Calculated properties

crystal; space group; case; functional; result
tetragonal La4CoFeTi2Ge2N6; P-4m2, #115; double counting: fixed, bands: pbesol, kelvin: 600; PBEsol+DMFT at 600 K with a fixed double counting; magnetic ions' share of the states at the poorer edge of the gap by DMFT, taken as 0 if there is no gap or a wide band sets it 0.00 %
BaCa2MnPHF4; R3m; -; HSE06 hybrid DFT; volume 16.9 Å³/atom